r²SCAN predicts that BaPb2F6 (No. 99) has a calculated energy band gap of 4.26 eV. r²SCAN gives Tl2Ba2O5 (Ima2) a formation energy from the elements of -1.76 eV per atom. r²SCAN gives Al2B3O6N (No. 160) a density ρ of 3.22 g/cm3, an energy relative to competing phases of 175 meV atom⁻¹ and a cohesive energy E_c of 6.50 eV per atom. PBE against the same mixture predicts that WFe4Al3 (Im-3m) (compare: mixture) has a ΔE_PBE vs. competing-phase mixture of -77 meV atom⁻¹. r2SCAN+rVV10 gives NaAgF4 (No. 140) a shear modulus of 25 GPa and an E-modulus of 64 GPa. r²SCAN gives NaCr5Se8 (No. 12) a formation energy from the elements of -0.90 eV per atom. r²SCAN predicts that Ta4GaC3 (No. 156) has a formation energy from the elements of -0.65 eV per atom. r²SCAN gives LiCo2P2 (I4/mmm) a density ρ of 5.06 g/cm3, an energy relative to competing phases of -11 meV atom⁻¹, a cohesive energy E_c of 4.18 eV per atom and a N(E_F) of 0.43 per eV per atom. the Bethe-Salpeter equation (on r2SCAN's bands) gives LiHS (C2) (gap: HSE06) a S_1 exciton binding energy (BSE) of 0.819 eV, an energy of the first bright exciton relative to the lowest singlet exciton of 0.000 meV, a total oscillator strength density of the lowest-lying bright exciton of 0.88 per nm³, a lowest bright exciton oscillator strength for optimally polarised light of 2.6 per nm³ and a singlet–triplet exchange splitting of the lowest exciton of 490.6 meV. r²SCAN gives SrMnNiP2 (P4/nmm) a density ρ of 4.78 g/cm3, an energy relative to competing phases of 0 meV atom⁻¹, a cohesive energy E_c of 4.21 eV per atom and a N(E_F) of 0.37 per eV per atom. r²SCAN gives RbPt2S3 (No. 166) a density ρ of 6.47 g/cm3, an energy relative to competing phases of -66 meV atom⁻¹ and a cohesive energy E_c of 4.32 eV per atom. r²SCAN predicts that CaScNi4 (No. 216) has a net magnetic moment μ of 0.00 Bohr magnetons per atom. r²SCAN gives perovskite-type Sc3InB a net magnetic moment μ of 0.00 Bohr magnetons per atom. r2SCAN+U gives Rb2Co2O5 (No. 43) a formation energy from the elements of -1.19 eV per atom. r²SCAN predicts that CaMgPt (Pnma) has a volume of 21.6 Å^3/atom. r2SCAN+rVV10 gives Y3BiS6 (No. 12) a density ρ of 4.26 g/cm3, an energy relative to competing phases of 117 meV atom⁻¹ and a cohesive energy E_c of 5.22 eV per atom.